AlN [No. 186], ordered alloy with C on 1 of 8 N sites, wurtzite structure, neutral Al8N7C cell of symmetry Cm, in tension along [0001], other stresses relaxed | DFT (r2SCAN) (remark: the cell distorts with no load, and only one orientation of that was followed; past the peak, where the crystal may have given way) | bond distance r_Al–C (bond with the largest elongation, ε_tensile = 3.4%) 1.969 angstrom